First-principles data

Fe4 Hf3 Ta1(110) surface [P4/mmm, no. 123], film thickness 10.9 Å
functional: r2SCAN meta-GGA
density of states within about 0.2 eV of the Fermi level: 0.642 states/eV per atom
spin polarisation near the Fermi level: -4.08 %
largest spin moment on one atom: 2.345 μB

In1 S3 Si1 [C2/m, no. 12], isolated sheet, layer number N = 1
functional: rev-vdW-DF2
calculated band gap: 1.4 eV

Bi2 Ca6 Pd1(10-10) surface [P-62m, no. 189], film thickness 14.5 Å
functional: r2SCAN meta-GGA
density of states within about 0.2 eV of the Fermi level: 0.530 states/eV per atom

Pt3Ni4Ge4 [P3m1]
functional: MS-PBEl
density of states within about 0.4 eV of the Fermi level: 0.453 states/eV per atom

Bi1 Se6 Sn5 [C2/m, no. 12], indium substitutional on tin (InSn) (site 3 of 3), sublattice concentration 1/20
functional: DFT (PBEsol)
substitution energy: -0.3 eV

AlB3PAs3 [Pm]
functional: TPSS
density of states within about 0.4 eV of the Fermi level: 0.041 states/eV per atom

Mg5 Rh6 V1(010) surface [Cmmm, no. 65], film thickness 6.5 Å
functional: vdW-DF-C09
remark: doubtful: it includes the strain energy of another functional's geometry
surface energy: 1.8 J/m2

As2 Ga6 N3 Sb1 [Cm, no. 8], iron substitutional on gallium (FeGa) (site 4 of 6), sublattice concentration 1/18
functional: r2SCAN meta-GGA
substitution energy: 0.2 eV

Mg2Y2Cu [C2/c], neutral Cu-on-Y antisite, 30-atom cell, from the pure elements
functional: r2SCAN+SOC
remark: doubtful: it includes the strain energy of another functional's geometry
formation energy: 1.1 eV

tetragonal Nb4N3, lead substitutional on niobium (PbNb) (5-fold site), dopant: Pb, 12.5%
functional: DFT (PBEsol)
density of states within about 0.4 eV of the Fermi level: 0.449 states/eV per atom

Co1 Zn1 Zr1 [P21/m, no. 11]
functional: r2SCAN meta-GGA
lattice constant a: 4.001 Å
lattice constant b: 5.096 Å
lattice constant c: 4.893 Å
density: 7.861 g/cm³
mean distance to the nearest neighbour: 2.569 Å
mean distance from Zr to its 15 nearest neighbours: 2.977 Å

Ba1 Ca1 Cu1 Pt3 [R3m, no. 160]
functional: optB88-vdW
density of states within about 0.4 eV of the Fermi level: 0.477 states/eV per atom

Ba1 Ge2 In4 [P42/mnm, no. 136], tin substitutional on germanium (SnGe), sublattice concentration 1/8
functional: HSE06 hybrid DFT
density of states within about 0.4 eV of the Fermi level: 0.418 states/eV per atom

In5AlN5As [P3m1], Si substituting for Al, 1 in 4
functional: HSE06 hybrid DFT
calculated gap between filled and empty levels: 0.000 eV

Al1 Nb1 O4 [P2/c, no. 13]
functional: DFT (PBEsol)
electron effective mass: 1.34 m_e

As1 Cu1 Ge1 Se1 [R3m, no. 160]
functional: DFT (PBEsol)
lowest optical phonon at the zone centre (negative if imaginary): 52.42 cm⁻¹

Al4 Cu1(10-11) surface [R-3m, no. 166], film thickness 7.3 Å
functional: DFT (PBEsol)
remark: doubtful
density of states within about 0.2 eV of the Fermi level: 0.339 states/eV per atom

Au [R-3m, no. 166], neutral oxygen at an interstitial site (O(i)), supercell of 27 atoms
functional: r2SCAN meta-GGA
remark: doubtful
density of states within about 0.4 eV of the Fermi level: 0.234 states/eV per atom

Ca2 Cd1 I6 [P-31m, no. 162], isolated sheet, 2 ML
functional: HSE06+D3
calculated smallest direct gap: 3.887 eV

Cs2 S4 Sr1 Zn2(010) surface [C2/m, no. 12], film thickness 4.1 Å
functional: r2SCAN meta-GGA
calculated band gap: 2.3 eV

Cd4 S1 Se2 Te1 [Cm, no. 8]
functional: DFT (PBEsol)
formation energy: -0.5 eV/atom

Mg2 Se1 Te1(11-20) surface [R-3m, no. 166], film thickness 12.1 Å
functional: r2SCAN meta-GGA
electron affinity: 3.6 eV

YbFe4Ge2 [P42/mnm], (100) surface, 3.5 Å film
functional: HSE03
density of states within about 0.2 eV of the Fermi level: 0.451 states/eV per atom
spin polarisation near the Fermi level: 1.74 %
largest spin moment on one atom: 2.959 μB

Cu2 Ge2 Ni3 [R-3m, no. 166], neutral carbon at an interstitial site (C(i)), 28-atom simulation cell, with respect to the elemental phases
functional: r2SCAN+rVV10
formation energy: 2.9 eV